Task: estimate the vdW-DF3-opt2 result for Zr2AgZn6(11-20) (P6/mmm, No. 191) (7.6 Å slab) (remark: doubtful: it includes the strain energy of another functional's geometry).
Answer: surface energy 1.55 J/m²

Q: What does DFT (PBEsol) give for Ru7Co (P-6m2)?
A: The lowest optical phonon at the zone centre (negative if imaginary) is 66.96 cm⁻¹.

Q: What does r2SCAN meta-GGA give for BaSrAl4O8 (Imm2)?
A: The formation energy is -3.34 eV per atom.

Task: estimate the DFT (PBEsol) result for the (110) surface of Mg4ScRh5 (P4/mmm) (4.4 Å film).
Answer: calculated band gap 0.00 eV